DFT results

r²SCAN+rVV10 gives CsGeBrCl2 (P31) a hydrostatic charge constant (d_h) of 30.1 pC/N, an algebraically smallest principal piezoelectric strain constant under a polar-axis field of 6.0 pC/N, a largest shear piezoelectric strain constant of 20.8 pC/N and a maximum thickness-shear mode (TSM) coupling k² of 4.7 %.
r2SCAN predicts that AgPbF3 (R3c) has a hydrostatic charge constant (d_h) of 10.9 pC/N, an algebraically smallest principal piezoelectric strain constant under a polar-axis field of 3.2 pC/N, a largest shear piezoelectric strain constant of 51.0 pC/N and a maximum thickness-shear mode (TSM) coupling k² of 17.4 %.
r2SCAN predicts that wurtzite MgS (P63mc) has a hydrostatic charge constant (d_h) of 1.3 pC/N, an algebraically smallest principal piezoelectric strain constant under a polar-axis field of -5.7 pC/N, a largest shear piezoelectric strain constant of 16.1 pC/N and a maximum thickness-shear mode (TSM) coupling k² of 9.5 %.
r2SCAN gives LaBiNb2O8 (C2) a hydrostatic charge constant (d_h) of 4.4 pC/N, an algebraically smallest principal piezoelectric strain constant under a polar-axis field of -36.4 pC/N, a largest shear piezoelectric strain constant of 77.8 pC/N and a maximum thickness-shear mode (TSM) coupling k² of 28.0 %.
r2SCAN predicts that potassium sodalite (K4Al3Si3O12Cl) has a hydrostatic charge constant (d_h) of 0.0 pC/N, a largest shear piezoelectric strain constant of 0.2 pC/N and a maximum thickness-shear mode (TSM) coupling k² of 0.0 %.
r2SCAN predicts that Tl3PO4 (P63) has a hydrostatic charge constant (d_h) of 12.5 pC/N, a largest shear piezoelectric strain constant of 5.2 pC/N and a maximum thickness-shear mode (TSM) coupling k² of 0.4 %.
r2SCAN predicts that BaF2 (P-62m) has a hydrostatic charge constant (d_h) of 0.0 pC/N, a largest shear piezoelectric strain constant of 20.6 pC/N and a maximum thickness-shear mode (TSM) coupling k² of 10.5 %.
r2SCAN predicts that TiPN3 (Amm2) has a hydrostatic charge constant (d_h) of 1.0 pC/N, an algebraically smallest principal piezoelectric strain constant under a polar-axis field of -2.8 pC/N, a largest shear piezoelectric strain constant of 33.3 pC/N and a maximum thickness-shear mode (TSM) coupling k² of 13.5 %.